Calculated properties

Q: What does DFT-r2SCAN give for BaZn3 in Pmmn?
A: The average Ba Bader charge is 1.14 e and the average Zn Bader charge is -0.38 e.

Task: estimate the DFT-r2SCAN result for N6 Pu1 Th3 in P-1.
Answer: average Th Bader charge 2.46 e, average Pu Bader charge 2.22 e and average N Bader charge -1.60 e

Task: estimate the DFT-r2SCAN result for Ba2 O5 Te1 in C2.
Answer: average Ba Bader charge 1.63 e, average Te Bader charge 3.23 e and average O Bader charge -1.30 e

Task: estimate the DFT-r2SCAN result for Au1 Ni4 Tb1 in F-43m.
Answer: average Tb Bader charge 1.56 e, average Ni Bader charge -0.22 e and average Au Bader charge -0.69 e

Task: estimate the r2SCAN+rVV10 result for Ag5 Bi1 Te4 in Pmmn.
Answer: average Ag Bader charge 0.16 e, average Bi Bader charge 0.79 e and average Te Bader charge -0.40 e

Task: estimate the DFT-r2SCAN result for La4SnSi3 in Cm.
Answer: average La Bader charge 1.24 e, average Sn Bader charge -1.11 e and average Si Bader charge -1.28 e

Task: estimate the DFT-r2SCAN result for Li2 S4 Si1 Sn1 in Cm.
Answer: average Li Bader charge 0.89 e, average Sn Bader charge 1.09 e, average Si Bader charge 2.70 e and average S Bader charge -1.39 e

Task: estimate the DFT-r2SCAN result for Ca2LaNi3Pt6 in R-3m.
Answer: average Ca Bader charge 1.39 e, average La Bader charge 1.68 e, average Ni Bader charge 0.09 e and average Pt Bader charge -0.79 e

Task: estimate the r2SCAN+rVV10 result for Ag1 In2 Sb1 Te2 in Cmc2_1.
Answer: average Ag Bader charge 0.01 e, average In Bader charge 0.69 e, average Sb Bader charge -0.23 e and average Te Bader charge -0.59 e

Q: What does DFT-r2SCAN give for Pt1 Rh2 Sn2 in Cmc2_1?
A: The average Rh Bader charge is -0.47 e, the average Pt Bader charge is -0.78 e and the average Sn Bader charge is 0.86 e.

Task: estimate the DFT-r2SCAN result for Co1 Pt1 Zn6 in Fmmm.
Answer: average Co Bader charge 0.05 e, average Pt Bader charge -1.11 e and average Zn Bader charge 0.18 e

Q: What does r2SCAN+rVV10 give for Br5 Sn1 Tl1 Zn1 in C2/c?
A: The average Tl Bader charge is 0.73 e, the average Zn Bader charge is 1.03 e, the average Sn Bader charge is 1.21 e and the average Br Bader charge is -0.60 e.

Task: estimate the DFT-r2SCAN result for Mg1 Rh1 Sc1 in Pnma.
Answer: average Sc Bader charge 1.52 e, average Mg Bader charge 1.45 e and average Rh Bader charge -2.97 e

Q: What does r2SCAN+U give for Ac2 Cs2 O6 Pu1 in C2/m?
A: The average Cs Bader charge is 0.82 e, the average Ac Bader charge is 2.20 e, the average Pu Bader charge is 2.37 e and the average O Bader charge is -1.40 e.

Q: What does DFT-r2SCAN give for Pd14 Te1 in P-1?
A: The average Pd Bader charge is -0.03 e and the average Te Bader charge is 0.44 e.

Q: What does DFT-r2SCAN give for Mg5 Pd10 Si16 in F-43m?
A: The average Mg Bader charge is 1.60 e, the average Pd Bader charge is -1.19 e and the average Si Bader charge is 0.25 e.